Mo (molybdenum) [No. 229], V substituting for Mo at the unstable stacking fault for 1/2[11-1] slip on (112) by PBEsol on r2SCAN geometries (remark: not checked against measurements) -> segregation energy at the site closest to the fault plane (negative = bound) 0.127 eV, segregation energy at the lowest-energy site near the fault (negative = bound) 0.074 eV
Ru (ruthenium metal) [No. 194], Pb substituting for Ru at the I2 intrinsic stacking fault on (0001) by PBEsol on r2SCAN geometries (remark: not checked against measurements; the reference site may not be converged) -> segregation energy at the site closest to the fault plane (negative = bound) -0.996 eV
Si-terminated IrSi(011) surface with one Si atom at 1.5 Å depth replaced by Ti, axes b < a < c by BEEF-vdW on rescaled rev-vdW-DF2 geometries (remark: the same calculation in rev-vdW-DF2 missed its lab check on pure metals; a whole plane shifted sideways, so it may depend on the slab's size; reference state: a whole plane shifted sideways, so it may depend on the slab's size) -> seg. energy (ref. like site at depth 4.5 Å, negative favors this site) 0.03 eV
Si (silicon) [No. 227], interstitial oxygen at an extrinsic stacking fault (ESF) on the (111) plane, charge 0 by PBEsol on rescaled r2SCAN geometries (VASP) (remark: not checked against measurements) -> segregation energy at the most favorable site in or next to the fault (negative if bound) -0.002 eV